BaPbSn2F8, 2D form, biaxial strain ε∥ = -1.5% by DFT (PBE) => E_strain 3.057 meV atom⁻¹, average in-plane stress (tensile positive) -0.925 N/m
HfZrTi2Si8 (space group Cm, no. 8) by DFT (PBE) => enthalpy of formation -0.58 eV atom⁻¹
LaBiIn2O6 (space group R32, no. 155) by MACE-MPA-0 (machine-learned potential) => mean atomic volume 14.4 Å3/atom
SnSSe (space group Cm, no. 8), -1% axial strain in the [010] direction by HSE06@PBE => computed lowest direct bandgap 1.417 eV
MgPbZnS3 (space group Imm2, no. 44), pressurized to 2 GPa by MACE-MPA-0+D3(BJ) (machine-learned potential) => mean atomic volume 19.3 Å3/atom
ScB3N4 (space group Pm) by rev-vdW-DF2 => enthalpy of formation -1.10 eV atom⁻¹
sodium hydrosulfide (NaSH) (space group R3m, no. 160) by TPSS (remark: doubtful: it includes the strain energy of another functional's geometry) => enthalpy of formation -0.69 eV atom⁻¹ [measured: NaSH (R-3m): formation enthalpy = -238.9 kJ/mol (298.15 K)]
CoMoRuAu (space group F-43m, no. 216), pressurized to 2 GPa by DFT (PBE) => computed electronic band gap 0.00 eV
In3Ga4As7 (space group R3m, no. 160) by SCAN (remark: doubtful: it includes the strain energy of another functional's geometry) => enthalpy of formation -0.31 eV atom⁻¹
Pb8S3Se5 (space group Pm), +1.6% biaxial strain in the (001) plane, other dimensions held by hybrid DFT (HSE06) => computed lowest direct bandgap 0.952 eV
Li2MnV3O8 (space group P63mc), +4.5% shear strain between [1-100] and [0001] by DFT (PBE) => avg. NN distance rNN 1.913 Å, minimum first-shell distance around O 1.807 Å, longest O bond length in the first coordination shell 2.351 Å
MnVO4 (space group Cmmm, no. 65) by DFT (LDA) => N(E) within ~0.2 eV of EF 0.522 states/eV per atom, spin polarization near EF -36.69 %, largest local spin magnetic moment μ_spin 2.312 μ_B
KLaTi2O6 (space group I-42m, no. 121), ε_biax = +0.8% in the (001) plane by PET-OMat-S (machine-learned potential) => mean atomic volume 12.3 Å3/atom
MgIn2S4 (space group Fd-3m) by DFT (PBEsol) => enthalpy of formation -0.87 eV atom⁻¹
Mo3IrO8 (space group R-3, no. 148), ε_biax = -0.8% in the (0001) plane by hybrid DFT (HSE06) => computed electronic band gap 0.00 eV
Mo2PtCo (space group P3m1, no. 156) by LAK => magnetic moment 0.39 Bohr magnetons per atom